First-principles data

| crystal | symmetry | functional | n(0) | electronic part of the relative permittivity (εel) | index of refraction n for 589 nm light | long-wavelength refractive-index anisotropy | birefringence at 589 nm | direct absorption onset at α = 1 μm⁻¹ [eV] |
|---|---|---|---|---|---|---|---|---|
| Li3Ni2CoO6 | C2/m, No. 12 | r2SCAN+U shifted to the HSE06 gap | 2.37 | 5.62 | 2.72 | 0.428 | 0.570 | 2.19 |